[BEEF-vdW] AlGeTaO6 [P42nm], uniaxially strained by +2% along [001]: electron band mass = 0.75 m0
[PBEsol+DMFT] intermetallic MnCo3Ga2 [P-3m1], uniaxially strained by -1.2% along [1-100]: maximum long-time d-shell magnetic moment in the paramagnetic phase = 3.351 μB, largest instantaneous d-shell magnetic moment = 3.549 μB
[PBEsol] MgPt2Al [P4/mmm], +1% uniaxial strain along [001], other dimensions held: near-Fermi-level density of states (DOS, window half-width ≈ 0.2 eV) = 0.272 states/eV per atom, ⟨vF⟩ = 7.748 10⁵ m/s, energy relative to the unstrained structure = 0.951 meV atom⁻¹, uniaxial normal stress (compression negative) = 2.162 GPa
[rVV10] CBr2Te4 [Pna21] (remark: without LO-TO splitting): highest-frequency Γ mode without LO–TO splitting = 720 cm⁻¹
[rev-vdW-DF2] silicon tetrachloride (SiCl4) [I-43m], under an applied pressure of 0.5 GPa: hole effective mass mh* harmonically averaged over directions = 1.791 m0, median of the energy distribution of optical transitions = 9.872 eV
[PET-OMat-S (machine-learned potential)] intermetallic VZnGa [P63/mmc]: volume = 14.5 Å³/atom
[HISS] Hg2MgTe3 (mercury magnesium telluride) [P-3m1]: volume = 27.4 Å³/atom
[HSE06] cadmium manganite (CdMn2O4) [Imma]: formation energy from the elements = -1.51 eV atom⁻¹
[PBEsol] CdCr2VO6 (cadmium chromium vanadium oxide) [R3]: magnetization M = 0.70 Bohr magnetons per atom
[MS-B86bl] B4N2PAs [Cm]: hole effective mass mh* harmonically averaged over directions = 0.298 m0
[MACE-MPA-0 (machine-learned potential)] intermetallic ZrCrIr6 [P4/mmm]: G_Hill = 173.6 GPa, VRH-averaged elastic modulus E = 435.4 GPa, elastic stiffness constant C11 = 530.4 GPa, elastic stiffness constant C12 = 143.9 GPa, elastic stiffness constant C13 = 210.7 GPa, elastic stiffness constant C33 = 463.9 GPa
[r2SCAN+D3(BJ)] fluorosilane (SiH3F) [P21/c], strained +1.5% in shear between [001] and [010]: electron band mass = 0.89 m0
[PBEsol] LuFeC2 (lutetium iron carbide) [P4/nmm]: compression modulus = 207 GPa
[HSE06] HgZn4SeTe4 [Cm]: volume = 28.8 Å³/atom
[PBEsol] Y2Pd3ZnSi4 [P-4m2]: formation energy from the elements = -0.87 eV atom⁻¹
[r2SCAN] ordered Al0.5Ga0.5 [R-3m], (0001)-plane biaxial strain: -0.5% (remark: doubtful: the k-mesh, or the interpolation on it, may be too coarse): volume = 16.4 Å³/atom
[PBEsol] intermetallic AlMoIrRh [Pmmm]: volume = 14.2 Å³/atom
[SevenNet-0 (machine-learned potential)] intermetallic CrCo3 [I4/mmm], (001)-plane biaxial strain: -0.5%: volume = 10.7 Å³/atom
[PBEsol] Ni6Al5Ge (nickel aluminum germanide) [Cmmm]: volume = 11.8 Å³/atom
[PET-OMat-S (machine-learned potential)] intermetallic Ir3Co2 [I4/mmm]: elastic stiffness constant C44 = 202.3 GPa, polycrystalline Poisson's ratio ν (Hill average) = 0.230, polycrystalline longitudinal sound velocity = 5.142 km/s, polycrystalline transverse sound velocity = 3.046 km/s, Debye temperature derived from elastic moduli = 426.5 K
[r2SCAN] AuSnSb (gold tin antimonide) [P4/nmm]: volume = 25.9 Å³/atom
[r2SCAN+D3(BJ)] C2H7N3O2 [P-1] (remark: doubtful): hole effective mass mh* harmonically averaged over directions = 3.453 m0
[LDA] intermetallic MnFe3PtPd [Pmm2] (remark: doubtful): magnetization M = 0.91 Bohr magnetons per atom
[r2SCAN+D3(BJ)-ATM+SOC] intermetallic La3Pd4Ag4 [Immm]: near-Fermi-level density of states (DOS, window half-width ≈ 0.4 eV) = 0.469 states/eV per atom